DFT results

TaMo3Se4Te4 (#8) | hybrid DFT (HSE06) | density of electronic states g(E) within roughly 0.4 eV on either side of the Fermi level 0.264 states/eV per atom
HfZr2TaN4 (P3m1), neutral Zr vacancy (site 2 of 2), 32-atom cell | DFT (r2SCAN) | density of electronic states g(E) within roughly 0.4 eV on either side of the Fermi level 0.321 states/eV per atom